Calculations on Mg3Cd2O5 [Immm] (on the lattice of Mg3Zn2O5) with GGA-PBE yield a mean distance to the closest neighbouring atom of 2.067 Å and a ⟨d_NN⟩ (Cd site, 6-fold coordination) of 2.249 Å.